Computed values

At the LDA level, gallium(III) telluride in Cc shows a mean distance from the Te site to its first shell of neighbours of 2.622 Å. According to PBEsol, Ag1 Ga1 Se1 Te1 in Pm has a mean distance from the Te site to its first shell of neighbours of 2.847 Å. According to PBEsol, Ga1 In1 Te3 in R32 (remark: doubtful: the result may have an error that comes from the set-up or the analysis) has a mean distance from the Te site to its first shell of neighbours of 2.853 Å. According to PBE, Nb1 Ta1 Te5 in Pm has a mean distance from the Te site to its first shell of neighbours of 2.778 Å. At the PBE level, Al6 Te7 in P2$_1$/m shows a mean distance from the Te site to its first shell of neighbours of 2.821 Å.